Simulation summary

rutile VO2 (space group P42/mnm), +3% uniaxial strain along [110], other dimensions held
functional: MACE-MPA-0 (machine-learned potential)
E(ε) − E(0): 9.778 meV per atom
uniaxial stress σ (positive in tension): 9.052 GPa